First-principles data

lead selenide (PbSe) (Cmcm, orthorhombic); r2SCAN+rVV10; density: 8.36 g/cm³; energy above competing phases: 35 meV/atom; cohesive energy: 3.54 eV/atom [expt.: PbSe (Fm-3m): cohesive energy = 523 kJ/mol (heats of formation); PbSe (rock salt, Fm-3m): density = 8.26 g/cm³]
LaIrIn$_2$ (Pbcm, orthorhombic), no spin; DFT-r2SCAN; density: 9.97 g/cm³; cohesive energy: 4.67 eV/atom; states at Fermi level: 0.418 per eV per atom
pyrochlore indium germanate; DFT-r2SCAN; density: 7.00 g/cm³; energy above competing phases: -8 meV/atom; cohesive energy: 4.79 eV/atom
Cr$_4$SiSe$_8$ (F$\bar{4}$3m, cubic); DFT-r2SCAN; density: 5.11 g/cm³; energy above competing phases: 39 meV/atom; cohesive energy: 3.71 eV/atom